First-principles data

At the r2SCAN level, a Ti atom occupying a Hf lattice site in tetragonal HfNbZn$_2$ (space group P4/mmm, #123) (site fraction 1/8) shows a ΔE$_{sub}$ of -0.1 eV.
According to MACE-MPA-0 (machine-learned potential), a Cu atom occupying a Ni lattice site (site 1 of 4) in trigonal ScMn$_3$Ni$_8$ (space group P3m1, #156) (site fraction 1/24) has a ΔE$_{sub}$ of 0.3 eV.
According to MACE-MPA-0 (machine-learned potential), a Mn atom occupying a Fe lattice site in tetragonal FePt$_2$Ni (space group P4/mmm, #123) (site fraction 1/8) has a ΔE$_{sub}$ of -0.4 eV.
According to r2SCAN, Cd substituting for Na in NaHF2 (space group Pnnm) (1 in 8) has a ΔE$_{sub}$ of 4.1 eV.
At the LDA level, C substituting for N in FePdNi2N (space group P4/mmm) (1 in 6) (remark: doubtful: it includes the strain energy of another functional's geometry) shows a ΔE$_{sub}$ of 1.9 eV.
According to PET-OMat-S+D3(BJ) (machine-learned potential), a Ga atom occupying a Sn lattice site in monoclinic ZrTi$_2$SnS$_8$ (space group P2/m, #10) (site fraction 1/4) has a ΔE$_{sub}$ of 0.1 eV.
According to r2SCAN, an Ag atom occupying a Zn lattice site in defect chalcopyrite zinc gallium selenide (space group I$\bar{4}$, #82) (site fraction 1/5) has a ΔE$_{sub}$ of 2.2 eV.
At the PBEsol level, a Cu atom occupying an Ag lattice site (site 1 of 3) in orthorhombic Ba$_2$Ag$_4$Ga$_3$Al (space group C222, #21) (site fraction 1/12) shows a ΔE$_{sub}$ of 0.2 eV.
According to PET-OMat-S (machine-learned potential), an Ag atom occupying an Ir lattice site (next to 7 Ir and 5 Ti) in monoclinic TiIr$_2$ (space group C2/m, #12) (site fraction 1/24) has a ΔE$_{sub}$ of 1.6 eV.
At the HSE06+D3(BJ) level, a P atom occupying a S lattice site (next to 3 Sn) in monoclinic HfSnS$_2$Se$_2$ (space group C2/m, #12) (site fraction 1/8) (remark: doubtful: it includes the strain energy of another functional's geometry) shows a ΔE$_{sub}$ of 2.5 eV.
According to rVV10, a N atom occupying a S lattice site (site 2 of 7) in monoclinic Hf$_2$Nb$_2$S$_7$Te (space group Cm, #8) (site fraction 1/14) has a ΔE$_{sub}$ of 0.6 eV.
At the N12 level, a W atom occupying a Nb lattice site (site 3 of 4) in orthorhombic ordered Ta$_{0.375}$Nb$_{0.625}$P (space group Amm2, #38) (site fraction 1/10) shows a ΔE$_{sub}$ of 1.0 eV.
At the PET-OMAD-S (machine-learned potential) level, Cd substituting for Sn (7-fold site) in Co3Sn7 (space group Im-3m) (1 in 28) shows a ΔE$_{sub}$ of 0.0 eV.
According to LDA, Sb substituting for S (site 3 of 5) in Zn7S5Te2 (space group P1) (1 in 10) (remark: doubtful: it includes the strain energy of another functional's geometry) has a ΔE$_{sub}$ of 2.8 eV.
At the rVV10 level, a Te atom occupying a S lattice site (6-fold site) in ikunolite (Bi$_4$S$_3$) (site fraction 1/12) shows a ΔE$_{sub}$ of 0.9 eV.
At the r2SCAN level, a Ni atom occupying a Co lattice site (14-fold site) in tetragonal Hf$_2$ZrCo$_3$ (space group P4/mmm, #123) (site fraction 1/12) shows a ΔE$_{sub}$ of 0.2 eV.